When the HfZr₂MoC₄(112̄0) surface [R3m] (4.8 Å thick film) is calculated with r2SCAN+SOC, the work function Φ is 3.66 eV.

When the (100) surface of Ni6SnTe2 [I4mm] (5.6 Å film) is calculated with r2SCAN meta-GGA, the work function Φ is 4.57 eV.